Computed values

When ScSbO4 (space group P21/c) is calculated with DFT-PBEsol, the minimum optical phonon frequency ω$_{min}$ at the Γ point (imaginary modes negative) is 112.9 1/cm.
When the (010) surface of IrCo (space group Pnma, orthorhombic) (8.4 Å film) is calculated with hybrid DFT (HSE06), the calculated band-gap energy is 0.0 eV.
When a neutral Ag vacancy in AgHS (space group C2/m) (24-atom cell) is calculated with hybrid DFT (HSE06), the calculated widest DOS gap near the Fermi level E$_F$ is 1.826 eV and the calculated E$_{LUMO}$ − E$_{HOMO}$ is 0.000 eV.
We ran SG4 on B on the C site in Ti$_2$TlC MAX phase (1 in 8) and found that its density of states N(E) averaged over approximately E$_F$ ± 0.4 eV is 0.398 states/eV per atom.
When Cs$_4$Na$_4$Tl$_4$Bi$_3$Sb (space group R3m, rhombohedral) is calculated with PET-MAD-S 1.6 (machine-learned potential), the compression modulus is 14 GPa.
When the (10-10) surface of Ti2Ge (space group P-62m) (6.0 Å film) is calculated with DFT (r2SCAN), the average distance from each atom to its closest neighbor is 2.610 angstrom, the film thickness t from the outermost nuclear positions is 4.350 angstrom and the shortest interatomic distance d$_{min}$ is 2.569 angstrom.
We ran DFT-PBEsol on the (010) surface of ordered In$_{0.5}$Al$_{0.5}$P$_{0.25}$Sb$_{0.75}$ (space group Cm, monoclinic) (6.6 Å film) and found that its calculated direct gap E$_g$,dir is 0.303 eV.
We ran DFT (r2SCAN) on the (110) surface of MgScRhPd (space group F$\bar{4}$3m, cubic) (4.5 Å film) and found that its average distance from each atom to its closest neighbor is 2.603 angstrom and its film thickness t from the outermost nuclear positions is 2.559 angstrom.
When the (001) surface of Ta$_2$MoGe$_2$Si$_4$ (space group C2, monoclinic) (13.2 Å film) is calculated with DFT-PBEsol, the surface formation energy is 2.1 J m-2.
We ran HSE12 on the (001) surface of TaGe (space group P2$_1$3, cubic) (12.7 Å film) and found that its density of states N(E) averaged over approximately E$_F$ ± 0.2 eV is 0.262 states/eV per atom.
We ran DFT-PBEsol on the (100) surface of RuRhCo (space group I4mm) (9.2 Å film) and found that its work function φ is 4.7 eV.
When CuNi3Sn2Sb (space group Cm) is calculated with BEEF-vdW, the density of states N(E) averaged over approximately E$_F$ ± 0.2 eV is 0.433 states/eV per atom.
When SrYAu2Zn2 (space group C2/m) is calculated with DFT-PBEsol, the compression modulus is 65 GPa.
We ran PET-OMAD-S (machine-learned potential) on ordered Sn$_{0.6}$Ge$_{0.4}$ (space group R3m, rhombohedral) and found that its mean atomic volume is 30 A^3/atom.
When neutral H at an interstitial site in skutterudite LaPt$_4$Ge$_{12}$ (34-atom cell) is calculated with HISS, the density of states N(E) averaged over approximately E$_F$ ± 0.4 eV is 0.368 states/eV per atom.
When the (100) surface of Sr$_2$Ca$_2$Mg (space group I4/mmm, tetragonal) (6.2 Å film) is calculated with hybrid DFT (HSE06), the work function φ is 2.9 eV.
We ran hybrid DFT (HSE06) on W$_3$CoNiAl$_3$ (space group P$\bar{6}$2c, hexagonal) and found that its calculated band-gap energy is 0.0 eV.
We ran HISS on the (101) surface of HfTa$_5$Mo$_4$ (space group P4/mmm, tetragonal) (9.5 Å film) and found that its density of states N(E) averaged over approximately E$_F$ ± 0.2 eV is 0.711 states/eV per atom.
When Cs2Ni3S4 (space group Fmmm) is calculated with hybrid DFT (HSE06), the calculated band-gap energy is 2.4 eV.
We ran HISS on La$_5$NS$_4$ (space group R$\bar{3}$m, rhombohedral) and found that its density of states N(E) averaged over approximately E$_F$ ± 0.2 eV is 0.328 states/eV per atom.
When BaAs$_2$P (space group C2/m, monoclinic) is calculated with hybrid DFT (HSE06), the average distance from As to its 2 nearest neighbors is 2.372 angstrom.
When Tl on the Hg site in MgHgZnSe$_3$ (space group P3m1, trigonal) (1 in 4) is calculated with hybrid DFT (HSE06), the calculated E$_{LUMO}$ − E$_{HOMO}$ is 0.000 eV.
We ran r2SCAN+rVV10 on Sb substituting for Pb in NaPbIrH6 (space group F-43m) (1 in 4) and found that its M$_{tot}$ per cell is 1 μ_B and its highest spin moment of any atom is 0.192 μ_B.
We ran MGGAC on Re on the Ni site in nickel(II) oxide (NiO) (space group R$\bar{3}$m, rhombohedral) (1 in 14) (remark: doubtful: the run may have ended in a false, metastable or unconverged electronic or spin state) and found that its M$_{tot}$ per cell is 0.206 μ_B.
When B$_5$As$_3$Sb$_2$ (space group C2, monoclinic) is calculated with TM, the direction-averaged hole mass m$_h$ (harmonic mean) is 0.230 m₀.
We ran DFT-PBEsol on Nb4Rh (space group R-3m) and found that its mean atomic volume is 17 A^3/atom.
We ran r2SCAN+rVV10 on Ni substituting for Mn in Li2MnBr5 (space group Cm) (1 in 4) and found that its substitution energy E$_{sub}$ is 2.2 eV.
We ran DFT-PBEsol on Ti$_4$FeRh (space group P4/mmm, tetragonal) and found that its density of states N(E) averaged over approximately E$_F$ ± 0.4 eV is 0.940 states/eV per atom.
When Cu on the Zn site in chalcopyrite zinc silicon nitride (1 in 10) is calculated with DFT (r2SCAN), the M$_{tot}$ per cell is 1 μ_B and the highest spin moment of any atom is 0.546 μ_B.
When NaLiMn2Cl6 (space group R3) is calculated with r2SCANh (remark: doubtful: it includes the strain energy of another functional's geometry), the NaMnCl$_3$–LiMnCl$_3$ mixing energy (R$\bar{3}$ endmembers as reference) is 4.108 meV per atom.
We ran DFT (r2SCAN) on the (100) surface of YSc$_2$Sb$_3$ (space group I4/mmm, tetragonal) (6.3 Å film) and found that its work function φ is 4.2 eV.
We ran DFT-PBEsol on Ag substituting for Cu in Sr3Au4Cu2 (space group C2/m) (1 in 6) and found that its density of states N(E) averaged over approximately E$_F$ ± 0.4 eV is 0.384 states/eV per atom.